Computed values

clean W(110), Mo(CO)6 adsorbed on a full inhibitor layer of trimethoxy(propyl)silane (bound by Si(nPr)(OMe)3 → SiC5H13O2* + CH2O* + ½ H2; 2.0 per nm²), less one molecule per cell,, 1.48 nm² cell
functional: r2SCAN+rVV10
remark: the reference layer relaxed to a lower form
nearest-neighbor distance from the molecule's O to surface W: 2.26 Å
precursor Mo height relative to the top of the undisturbed layer (highest heavy atom): -0.1 Å
Bader charge of the adsorbate: -0.22 e